Computed values

AM05 run on NbVAu10 (space group C2/m) (remark: not the ground state; doubtful: it includes the strain energy of another functional's geometry) finished: formation energy referenced to the Cmmm phases of NbAu5 and VAu5 = 0.781 meV atom⁻¹